DFT results

Within r²SCAN+rVV10, P21/c ZrO2 with 6.25% of the cations replaced by Ba, charge-balanced by O vacancies at 3.12% site concentration (epitaxially strained to the (111) plane of the polar phase at +2% biaxial strain, in its own lowest-energy orientation, single Zr30Ba2O62 SQS) is found to have a calculated density of 6.001 g/cm^3 and an effective frequency of the polar phonons of 327 1/cm.
Within r²SCAN+rVV10, the reaction As-Se + H2O → As-OH + H-Se of one molecule with one As-Se bond in a-As2Se3 (product of attack on a representative 2.5 Å As–Se bond, attacked As initially coordinated by 3 Se, leaving Se by 2 As at 88° to that bond) (remark: a learned potential made the glass; the attacked bond doesn't fully break) is found to have a distance of the departing selenium atom from the attacked arsenic atom of 2.84 Å, an As···O separation of the attacked centre and the guest molecule's O of 1.80 Å, an interatomic distance between the reacting molecule's O and the migrating H of 2.74 Å and a Se(leaving)–H(transferred) distance of 1.51 Å.
The reaction Si-C + NH3 → Si-NH2 + H-C of one molecule with one Si-C bond in hydrogenated a-SiCN containing 39 atom % H (Si36N22C28H54 supercell) (at one 1.89 Å bond picked for a low product, with the attacked Si bonded to 1 H, 1 N and 2 C, and the leaving C to 1 H and 3 Si at angles of 90°, 110° and 146° to the bond, in the product) was studied in r²SCAN+rVV10 (remark: the glass is a bond-switching model), where its distance of the departing carbon atom from the attacked silicon atom equals 3.73 Å, its Si···N separation of the attacked centre and the guest molecule's N equals 1.73 Å, its interatomic distance between the reacting molecule's N and the migrating H equals 3.53 Å and its C(leaving)–H(transferred) distance equals 1.10 Å.
Within HSE06 ΔSCF on r²SCAN geometries, an O atom (neighbours Zn at 2.08 Å (which has 5 O), Zn at 2.09 Å (5 O), In at 2.10 Å (5 O), In at 2.12 Å (5 O)) in a-InZnO (In:Zn = 1:3) (quenched structure 2, no defects) (remark: not checked against measurements; a learned potential made the glass) is found to have an EB(O 1s) − ⟨EB(O 1s, defect-free film)⟩ of -0.37 eV.